Calculated properties

| compound | space group | case | theory | remark | result | observed |
|---|---|---|---|---|---|---|
| Ca2PdV2O8 | P-1 | - | r²SCAN+rVV10 | - | net magnetic moment 0.00 μB per atom | - |
| Li3Be3As2P | Cmme | - | DFT (r2SCAN) | - | density 3.02 g/cm³; energy above competing phases 2 meV/atom; cohesive energy 3.41 eV/atom | - |
| Ta2MoC3 | P63/mmc | - | DFT (r2SCAN) | - | formation energy -0.44 eV per atom | - |
| Li2PtAl | F-43m, #216 | - | DFT (r2SCAN) | - | resistivity at 300 K 7.2 μΩ cm | - |
| Ga2OCl4 | P-1, #2 | - | r²SCAN+rVV10 | - | formation energy -1.52 eV per atom | - |
| NaSc2ZrO2N2 | P63/mmc, #194 | - | r²SCAN+rVV10 | - | calculated least direct gap 0.32 eV | - |
| La3Au3Bi4 | I-43d, #220 | temperature: 900, bands: hse06 | Boltzmann transport at a constant relaxation time (r²SCAN's bands fitted to HSE06's, without spin-orbit coupling) | - | Seebeck coefficient without doping at 900 K -320 μV/K | - |
| Cu(BF4)F | P212121, #19 | - | r²SCAN+U+rVV10 | - | density 3.65 g/cm³ | - |
| La4NiTe4 | P-43m | - | DFT (r2SCAN) | - | ratio of the second-greatest to the greatest of the three principal plasma energies 1; share of sunlight that a flat surface absorbs 56 %; transmittance of daylight through a film 10 nm thick 52 %; plasmonic quality −ε1/ε2 at 633 nm 0.00; reflectance at 633 nm 28 %; contrast of the reflectance between polarisations at 633 nm 0 points | - |
| As2Cl5 | P-1, #2 | - | hybrid DFT (HSE06) | - | calculated band gap 2.65 eV | - |
| Mg8Ni5O14 | P-1, #2 | temperature: 300 | r²SCAN+U | without scattering by spins | lattice thermal conductivity in its best direction at 300 K by the Boltzmann equation in r2SCAN+U 11.28 W/(m K); mean lattice thermal conductivity with one isotope of each element at 300 K by the Boltzmann equation in r2SCAN+U 10.85 W/(m K); lattice thermal conductivity along a at 300 K by the Boltzmann equation in r2SCAN+U 10.93 W/(m K); lattice thermal conductivity along b at 300 K by the Boltzmann equation in r2SCAN+U 10.15 W/(m K); lattice thermal conductivity along c at 300 K by the Boltzmann equation in r2SCAN+U 11.05 W/(m K) | - |
| Li16Cu32GaGe3Si12 | Fmmm, #69 | - | DFT (r2SCAN) | - | bulk modulus 113 GPa | - |
| antimony(III) telluride (Sb2Te3) | P-3m1, #164 | temperature: 300, bands: hse06, carriers: holes, doping: 19 | strained cells' levels (r²SCAN, without spin-orbit coupling) | - | holes' deformation potential 6.2 eV | - |
| Ba2AgO4 | I4/mmm | spin-orbit: if heavy | r²SCAN with the coupling to phonons | - | Sommerfeld coefficient γ in r2SCAN, with any correction for spin-orbit coupling 1.89 mJ/(mol K²) | - |
| Mn2NiAl2B2 | P2/m | double counting: fixed, bands: r2scan, kelvin: 600 | r²SCAN+DMFT at 600 K with a fixed double counting | with mostly assumed scattering | paramagnet's electronic thermal conductivity at 600 K by DMFT 7.9 W/(m K) | - |
| CoNi2Ga2Ge | Ama2, #40 | - | DFT (r2SCAN) | - | net magnetic moment 0.00 μB per atom | - |
| ZrSnGe2Se6 | P312, #149 | - | hybrid DFT (HSE06) | - | calculated band gap 1.16 eV | - |
| PtSiS | Pbca | - | hybrid DFT (HSE06) | - | net magnetic moment 0.00 μB per atom | - |
| In3Sn3RuSi2AsO8 | R3, #146 | - | r²SCANh | - | volume 16.0 Å³ per atom | - |
| Hf3Be4C5 | R-3m, #166 | - | DFT (r2SCAN) | - | bulk modulus 218 GPa | - |
| (As2)(As4S4) | P-4m2, #115 | (2 0 1) facet | r²SCAN+rVV10 | perhaps lowered by a distortion | surface energy 0.10 J/m² | - |
| OsIr2ZnGa2Ge2 | P-4n2, #118 | - | DFT (r2SCAN) | - | density 12.80 g/cm³; energy above competing phases 55 meV/atom; cohesive energy 4.94 eV/atom | - |
| Zr2WC3 | P-3m1 | - | DFT (r2SCAN) | - | net magnetic moment 0.00 μB per atom | - |
| Cs2InSe2I | I-4m2, #119 | - | r²SCAN+rVV10 | - | density 5.03 g/cm³; energy above competing phases 52 meV/atom; cohesive energy 3.15 eV/atom | - |
| (1 1 1)-oriented antiperovskite Sc3InN surface | Pm-3m, #221 | - | DFT (r2SCAN) | - | work function 4.23 eV | - |
| copper(I) oxide (Cu2O) | Cmce, #64 | - | r²SCAN+U | - | bulk modulus 77 GPa | Cu2O (cuprite, Pn-3m): bulk modulus 110 GPa (300 K, adiabatic) |
| IrAl4 | C2/m, #12 | - | DFT (r2SCAN) | - | shear modulus 54 GPa; Young's modulus 141 GPa | - |
| aluminum antimonate (AlSbO4) | Cmmm, #65 | - | r²SCAN, quasi-harmonic to first order | - | mean linear thermal expansion at 300 K by r2SCAN 4.5 10⁻⁶/K; mean linear thermal expansion from 300 to 1000 K by r2SCAN 6.2 10⁻⁶/K; mean Grüneisen parameter at 300 K by r2SCAN 1.05; thermal pressure coefficient at 300 K by r2SCAN 2.88 MPa/K | - |
| silver dichloride (AgCl2) | I41/amd, #141 | double counting: following, kelvin: 600 | r²SCAN+DMFT at 600 K | - | magnetic ions' share of the states at the poorer edge of the gap by DMFT, taken as 0 if there is no gap or a wide band sets it 0.00 % | - |
| wurtzite-derived Mg2SbN3 | - | - | DFT (r2SCAN) | - | calculated Kane energy of the transition across the least direct gap 3.02 eV; calculated height of the onset of absorption above the band gap 0.09 eV | - |
| Cu2MnTe2 | R-3m, #166 | - | HSE06+D3 | - | largest atomic moment 4.41 μB; magnetisation 0.00 T; lead of parallel spins over the best other order -27 meV per magnetic atom | - |
| Pa2AlGe5 | P4/mmm, #123 | - | phonons alone in PBEsol, at 300 K | - | mean free path of electrons at 300 K 8.3 nm | - |